Task: estimate the HSE06 hybrid DFT result for a V<sub>Ge</sub>-N<sub>Ge</sub> pair in Ge-I (at the measured lattice, charge -2, spin 1/2, about Cs symmetry, nucleus: Ge with 3 Ge at 2.48 to 2.53 Å, with the most spin, mean of 2 alike) (remark: probably depends on the cell's size; sensitive to the k-mesh; the isotropic part lacks core polarization).
Answer: principal ⁷³Ge hyperfine value (smallest in size) -185 MHz, principal ⁷³Ge hyperfine value (middle in size) -187 MHz and principal ⁷³Ge hyperfine value (largest in size) -206 MHz